compound & space group & system & theory & result & measured \\
\hline
Ti$_2$InC & P6$_3$/mmc & - & PBEsol & length of lattice vector a 3.108 Å; lattice constant c 14.03 Å; ρ 6.295 g/cm3; average distance from each atom to its closest neighbor 2.330 Å & a = 3.13, c = 14.06 Å (MAX phase), density 6.2 g/cm³ (theoretical density from lattice parameters) \\
SnPb$_2$S$_3$ & I4/mmm & +1.5% axial strain in the [001] direction & PBE & length of lattice vector a 4.209 Å; lattice constant c 18.15 Å; ρ 6.501 g/cm3; average distance from each atom to its closest neighbor 2.967 Å; shortest S–neighbor distance in the first coordination shell 2.957 Å; largest S–ligand distance in the first coordination shell 3.115 Å & - \\
InAlSb2 & P3m1 & -1% uniaxial strain along [11-20] & r²SCAN & length of lattice vector a 4.487 Å; lattice constant c 7.413 Å; ρ 4.984 g/cm3; average distance from each atom to its closest neighbor 2.715 Å; shortest In–neighbor distance in the first coordination shell 2.788 Å; largest In–ligand distance in the first coordination shell 2.838 Å & - \\
hexagonal ZnTe & P6$_3$mc & - & PBEsol & length of lattice vector a 4.282 Å; lattice constant c 7.049 Å; ρ 5.725 g/cm3; average distance from each atom to its closest neighbor 2.628 Å & a = 4.31, c = 7.09 Å (wurtzite, 298 K); ZnTe (F-43m): density 5.636 g/cm³ (300 K) \\
NaLiTaNbO$_6$ & R3 & (0001) biaxial strain, ε = +0.75% & PBEsol & length of lattice vector a 5.384 Å; lattice constant c 13.71 Å; ρ 5.788 g/cm3; average distance from each atom to its closest neighbor 1.977 Å; shortest Li–neighbor distance in the first coordination shell 2.188 Å; largest Li–ligand distance in the first coordination shell 2.276 Å & - \\
CdZn$_9$ & Amm2 & P = 10 GPa & r²SCAN & length of lattice vector a 4.343 Å; unit-cell parameter b 2.691 Å; lattice constant c 23.36 Å; ρ 8.525 g/cm3; average distance from each atom to its closest neighbor 2.629 Å; shortest Cd–neighbor distance in the first coordination shell 2.691 Å & - \\
Fe$_2$PtMn$_9$ & P4/mmm & - & LDA & length of lattice vector a 3.479 Å; lattice constant c 10.32 Å; ρ 10.65 g/cm3; average distance from each atom to its closest neighbor 2.405 Å; shortest Fe–neighbor distance in the first coordination shell 2.386 Å; largest Fe–ligand distance in the first coordination shell 2.460 Å & - \\
CeLaSb2Te2 & P4mm & - & PBEsol & length of lattice vector a 4.339 Å; lattice constant c 9.253 Å; ρ 7.415 g/cm3; average distance from each atom to its closest neighbor 3.150 Å; shortest Ce–neighbor distance in the first coordination shell 3.174 Å; largest Ce–ligand distance in the first coordination shell 3.304 Å & - \\
SnSi$_5$C$_6$ & P3m1 & -1.5% axial strain in the [0001] direction & PBEsol & length of lattice vector a 3.164 Å; lattice constant c 15.34 Å; ρ 4.135 g/cm3; average distance from each atom to its closest neighbor 1.881 Å; shortest Si–neighbor distance in the first coordination shell 1.826 Å; largest Si–ligand distance in the first coordination shell 1.924 Å & - \\
EuLaZn$_5$Sn & Cmcm & - & PBE+U & length of lattice vector a 4.626 Å; unit-cell parameter b 16.80 Å; lattice constant c 9.222 Å & - \\
Sc$_3$In$_2$N$_5$ & R$\bar{3}$m & (0001) biaxial strain, ε = +1.5% & PBEsol & length of lattice vector a 3.282 Å; lattice constant c 38.59 Å; ρ 6.012 g/cm3; average distance from each atom to its closest neighbor 2.272 Å; shortest In–neighbor distance in the first coordination shell 2.330 Å; largest In–ligand distance in the first coordination shell 2.332 Å & - \\
TiSiO4 & Cmmm & - & PBE & length of lattice vector a 6.296 Å; unit-cell parameter b 6.360 Å; lattice constant c 2.805 Å; ρ 4.138 g/cm3; average distance from each atom to its closest neighbor 1.840 Å; shortest O–neighbor distance in the first coordination shell 1.820 Å & - \\
Na$_4$Br$_3$Cl & Pm$\bar{3}$m & - & PBE & length of lattice vector a 5.965 Å; ρ 2.872 g/cm3; average distance from each atom to its closest neighbor 2.983 Å & - \\
W2Se3Te & Imm2 & Imm2 order with 36% unlike pairs & rVV10 & length of lattice vector a 3.410 Å; unit-cell parameter b 27.21 Å; lattice constant c 5.892 Å; ρ 8.894 g/cm3; average distance from each atom to its closest neighbor 2.606 Å & - \\
hexagonal NiSe & - & (11$\bar{2}$0) biaxial strain, ε = -2% & LDA & length of lattice vector a 3.590 Å; lattice constant c 4.940 Å; ρ 8.115 g/cm3; average distance from each atom to its closest neighbor 2.400 Å; shortest Ni–neighbor distance in the first coordination shell 2.400 Å; largest Ni–ligand distance in the first coordination shell 2.470 Å & unstrained NiSe (NiAs type, P63/mmc): a = 3.66, c = 5.35 Å; unstrained NiSe (hexagonal, P63/mmc): density 7.2 g/cm³ (298 K) \\
MoSiC$_2$ & R3m & - & PBE & length of lattice vector a 3.111 Å; lattice constant c 16.76 Å; ρ 5.252 g/cm3; average distance from each atom to its closest neighbor 1.935 Å & - \\